Calculated properties

When the reaction HfCp(NMe2)3 → C11H22HfN3* + H* (by C-H scission; HfCp(NMe2)3 = (cyclopentadienyl)tris(dimethylamido)hafnium) at a full inhibitor layer of HCOOH (bound by HCOOH → CHO2* + ½ H2; 6.7 per nm²), less one molecule per cell, on bare Cu(111) (1.48 nm² cell) is calculated with r2SCAN+rVV10, the q_Bader of the reacting Cu atom at the transition state is 0.08 e, the q_Bader of the reacting C atom at the transition state is 0.50 e and the q_Bader of the reacting H atom at the transition state is -0.14 e.